Simulation summary

| Formula | Space group | System | Method | Energy of cleavage [J/m2] |
|---|---|---|---|---|
| ZnIn2S4 | R3m | ultrathin sheet, 2-layer-thick film | rVV10 | 0.61 |